MACE-MPA-0 (machine-learned potential) run on WMoSi4 (No. 59), neutral molybdenum vacancy defect (Vac_Mo), pure-element reservoirs, 24-atom supercell finished: defect formation enthalpy ΔHf = 3.4 eV
PBEsol run on Na2PdC2 (No. 164), neutral antisite palladium on the sodium sublattice (Pd_Na), -2% biaxial strain in the (0001) plane of the ordered structure, 30-atom supercell, referenced to the pure elements finished: defect formation enthalpy ΔHf = 2.2 eV
PET-MAD-S 1.6 (machine-learned potential) run on Cs4Au6S5 (No. 157), neutral sulfur vacancy defect (Vac_S) (3-fold site), pure-element reservoirs, 30-atom supercell finished: defect formation enthalpy ΔHf = 1.9 eV
PBE run on W3Mo2N5 (No. 187), neutral molybdenum vacancy defect (Vac_Mo), pure-element reservoirs, 40-atom supercell (remark: doubtful: it includes the strain energy of another functional's geometry) finished: defect formation enthalpy ΔHf = -1.0 eV
r2SCAN run on TiW2CN2 (No. 187), neutral antisite nitrogen on the carbon sublattice (N_C), pure-element reservoirs, 24-atom supercell finished: defect formation enthalpy ΔHf = -0.2 eV
PET-MAD-S 1.6 (machine-learned potential) run on HfTi2N3 (No. 164), neutral nitrogen vacancy defect (Vac_N) (next to 3 Hf and 3 Ti), pure-element reservoirs, 24-atom supercell finished: defect formation enthalpy ΔHf = 3.1 eV
LDA run on BP (No. 194), neutral phosphorus vacancy defect (Vac_P), 48-atom simulation cell, P-rich chemical potentials (remark: doubtful: it includes the strain energy of another functional's geometry) finished: defect formation enthalpy ΔHf = 6.7 eV
PBEsol run on GeSi2O6 (No. 5), neutral silicon vacancy defect (Vac_Si), pure-element reservoirs, 36-atom supercell (remark: doubtful: it includes the strain energy of another functional's geometry) finished: defect formation enthalpy ΔHf = 15.1 eV
WC run on YB6 (No. 221), neutral interstitial carbon atom (C_i), 28-atom simulation cell, B-rich chemical potentials (remark: doubtful: it includes the strain energy of another functional's geometry) finished: defect formation enthalpy ΔHf = 3.2 eV
MACE-MPA-0 (machine-learned potential) run on MgScB4 (No. 47), neutral boron self-interstitial (B_i), pure-element reservoirs, 24-atom supercell finished: defect formation enthalpy ΔHf = 3.4 eV
PBE+D3(BJ) run on HfPtS2Se2 (Pm), neutral Hf vacancy, 24-atom cell, from the pure elements finished: defect formation enthalpy ΔHf = 7.1 eV
vdW-DF2 run on HfS2 (No. 186), neutral interstitial hydrogen atom (H_i), 24-atom simulation cell, Hf-rich chemical potentials (remark: doubtful: it includes the strain energy of another functional's geometry) finished: defect formation enthalpy ΔHf = 1.1 eV
MACE-MPA-0 (machine-learned potential) run on ThFe4Al8 (No. 12), neutral aluminum vacancy defect (Vac_Al) (14-fold site), pure-element reservoirs, 26-atom supercell finished: defect formation enthalpy ΔHf = 1.9 eV
PBEsol run on Ge2Si3 (No. 166), neutral interstitial fluorine atom (F_i), 30-atom simulation cell, Si-rich chemical potentials finished: defect formation enthalpy ΔHf = -1.8 eV
PBE+D3(BJ) run on CdMgS2 (P3m1), neutral S vacancy (next to 3 Cd and 1 Mg), 36-atom cell, from the pure elements (remark: doubtful: it includes the strain energy of another functional's geometry) finished: defect formation enthalpy ΔHf = 3.1 eV
PBE+D3(BJ) run on Sn2S3Se (No. 156), neutral interstitial hydrogen atom (H_i), pure-element reservoirs, 24-atom supercell finished: defect formation enthalpy ΔHf = 0.6 eV
MACE-MPA-0 (machine-learned potential) run on PtSeTe (P3m1), neutral Te vacancy, 27-atom cell, from the pure elements (remark: doubtful: it relaxed to a cell whose proportions differ from the given one's by over 8%) finished: defect formation enthalpy ΔHf = 1.6 eV
PBEsol run on Ni6In2BiSb (No. 3), neutral indium vacancy defect (Vac_In) (site 2 of 2), pure-element reservoirs, 30-atom supercell finished: defect formation enthalpy ΔHf = 2.8 eV
PBE run on 2H-WSe2 (No. 194), neutral selenium vacancy defect (Vac_Se), 24-atom simulation cell, Se-rich chemical potentials (remark: doubtful: it includes the strain energy of another functional's geometry) finished: defect formation enthalpy ΔHf = 2.7 eV
PBEsol run on L12 LaSn3, neutral lanthanum vacancy defect (Vac_La), 32-atom simulation cell, La-rich chemical potentials finished: defect formation enthalpy ΔHf = 2.7 eV
r2SCAN run on Sb2SeTe2, neutral antisite tellurium on the selenium sublattice (Te_Se) in a sheet, pure-element reservoirs, 35-atom supercell (remark: doubtful: it includes the strain energy of another functional's geometry) finished: defect formation enthalpy ΔHf = 0.2 eV
LDA run on GeSiO4 (No. 65), neutral germanium vacancy defect (Vac_Ge), pure-element reservoirs, 24-atom supercell (remark: doubtful: it includes the strain energy of another functional's geometry) finished: defect formation enthalpy ΔHf = 11.6 eV
PBE run on YAl2N3 (No. 164), neutral yttrium vacancy defect (Vac_Y), pure-element reservoirs, 24-atom supercell finished: defect formation enthalpy ΔHf = 6.1 eV
PET-OMat-S+D3(BJ) (machine-learned potential) run on BiSb3Se3Te3 (No. 8), neutral selenium self-interstitial (Se_i), pure-element reservoirs, 30-atom supercell finished: defect formation enthalpy ΔHf = 1.3 eV